Computed values

Formula & System & Method & Remark & Band velocity relative to the undoped band's (corrected for the array's band folding, at the Fermi surface) & Spectral weight kept by the unfolded band (at the Fermi surface) [%] & Share of the band on Al (at the Fermi surface) [%] & Share of the band on the replaced atom before doping (at the Fermi surface) [%] \\
\hline
heavily aluminum-doped Si$_{3}$Ge (P-4m2) with 12.5% germanium-site substitution (1.5×10²¹ cm⁻³) & ordered-alloy model without spin-orbit coupling, periodic arrangement of neutral dopant atoms, undoped bulk r2SCAN cell dimensions & TASK on r²SCAN geometries & not checked against measurements & 0.97 & 82 & 5.6 & 4.3 \\